First-principles data

Nb3Zr6C2N7 (P-6m2, hexagonal), (20-21) slab | r2SCAN meta-GGA | surface energy 2.30 J/m2
SnCdLi2Te4 (Pmn21, orthorhombic), (010) slab | r²SCAN+rVV10 | surface energy 0.24 J/m2